First-principles data

Crystal; Space group; System; Theory; Remark; Result
transition state of the gas-phase protolysis Si(CH3)2(N(CH3)2)(NH2) + NH3 → Si(CH3)(N(CH3)2)(NH2)2 + CH4; -; singlet PES; ωB97X-D3(BJ); -; "imaginary frequency magnitude 1046 cm-1; bond length d_Si–H of the additional bond between the two reacting species 1.99 Å; MBO of the extra Si–H bond between the two reactants 0.13; q_Hirshfeld (first reactant fragment) -0.22 e"
Si dangling bond (backed by three C) with added OH near the interface of nitrided SiO2 on the polar faces of 4H-SiC; -; nitrided SiO₂/4H-SiC interface 1 (Si face, (0001)), 0.7 Å into the 4H-SiC; HSE06; "one site in one model; its depth differs with its charge"; net spin moment of the cell at charge 0 0.00 Bohr magnetons
α-quartz silica; P3₂21; pair made of a Zr substitutional on Si and a Ga substitutional on Si, total magnetic moment 2 μB for q = +1 and 1 μB for q = 0, metastable configuration at q = +1; r2SCAN; "the same atoms are lower as another defect; one charge would lose its carrier to a band; depends on the cell's size; from an extrapolated curve; such values missed their lab check"; "relaxation energy in charge state +1, from the equilibrium geometry of charge state 0 0.37 eV; Huang–Rhys factor for lattice relaxation after the charge-state change 0 → +1, evaluated in charge state +1 4.7"
bare Mo₂N(001) in its β phase; -; ordered monolayer of the amine C4H11N (R-NH2 → RNH2*, R = butyl), areal density 3.69 nm⁻², 2-molecule supercell; rev-vdW-DF2; "this kind of calculation missed its lab check; r2SCAN+rVV10's magnetism here may be an artefact"; ML thickness (top atom of uncoated substrate to top atom of film, leaving out H) 5.7 Å